First-principles data

BeTh₂O₄Se (Pbcm)
functional: r²SCAN
electronic permittivity by r2SCAN: 5.60